DFT results

r2SCAN+rVV10 predicts that a surface Al atom (bonded to 6 Ru and 4 Al, and to Cl of the adsorbate; 0.1 Å below the adsorbate-free surface's top heavy atom; one of 3 alike) beside reacted Si2Cl6 (split into Cl3Si2 (on Ru) and 3 × Cl (on Al and Ru)) on bare RuAl(110) (coverage 1.00 per nm²) (remark: other products may be lower) has a minimum bond distance r_min(Al–Ru) of 2.51 Å, a largest bond length d(Al–Ru) of 2.69 Å, a length of the shortest aluminum–aluminum bond of 2.88 Å, a maximum bond distance r_max(Al–Al) of 3.00 Å and a d(Al–Cl_ads) of 2.33 Å.